Calculated properties

- WCl2 adsorbed on Si-terminated tetragonal WSi2(112): rev-vdW-DF2 (remark: this method missed its lab check) formation energy w.r.t. W(s) + HCl(g) + H2(g) -2.20 eV
- adsorbed SiHN(C(CH3)(NCH(CH3)2))(CH(CH3)2) on CoSi2(110) (Co/Si termination): r2SCAN+rVV10//rev-vdW-DF2 (remark: the same calculation in rev-vdW-DF2 missed its lab check) formation energy with CH4(g), NH3(g), SiH4(g) and H2(g) as reference species 5.41 eV
- nitrogen-on-oxygen substitutional defect in amorphous indium-gallium-zinc oxide (In:Ga:Zn molar ratio of 3:2:1), average over sites, Fermi energy at the conduction band bottom, with respect to ½N2 and ½O2: HISS (remark: a learned potential made the glass; not checked against measurements, and a related check on crystals missed; a single hole may be bound too weakly) formation energy of the defect in the 0 charge state 4.75 eV
- SiCl3 adsorbed on Si-terminated tetragonal MoSi2(112) precovered with 3.2 CH per nm², 1.24 nm² cell: optB88-vdW//rev-vdW-DF2 (remark: the same calculation in rev-vdW-DF2 missed its lab check on clean surfaces) E_f [HCl(g)/SiH4(g)/H2(g) reference] -3.91 eV